* NbTaCu6Se8 (No. 216): DFT (r2SCAN) phonon free energy at 50 K 28 meV atom⁻¹, phonon free energy at 100 K 23 meV atom⁻¹, phonon free energy at 200 K 2 meV atom⁻¹, phonon free energy at 298 K -30 meV atom⁻¹, phonon free energy at 600 K -173 meV atom⁻¹, phonon free energy at 1000 K -422 meV atom⁻¹
* VCu3TeS3 (No. 160): DFT (r2SCAN) phonon free energy at 50 K 39 meV atom⁻¹, phonon free energy at 100 K 36 meV atom⁻¹, phonon free energy at 200 K 19 meV atom⁻¹, phonon free energy at 298 K -8 meV atom⁻¹, phonon free energy at 600 K -130 meV atom⁻¹, phonon free energy at 1000 K -352 meV atom⁻¹
* InHgCuTe3 (No. 8): r²SCAN+rVV10 phonon free energy at 50 K 17 meV atom⁻¹, phonon free energy at 100 K 9 meV atom⁻¹, phonon free energy at 200 K -23 meV atom⁻¹, phonon free energy at 298 K -66 meV atom⁻¹, phonon free energy at 600 K -242 meV atom⁻¹, phonon free energy at 1000 K -537 meV atom⁻¹
* V3Co20B6 (Fm-3m): DFT (r2SCAN) phonon free energy at 50 K 53 meV atom⁻¹, phonon free energy at 100 K 52 meV atom⁻¹, phonon free energy at 200 K 42 meV atom⁻¹, phonon free energy at 298 K 24 meV atom⁻¹, phonon free energy at 600 K -71 meV atom⁻¹, phonon free energy at 1000 K -255 meV atom⁻¹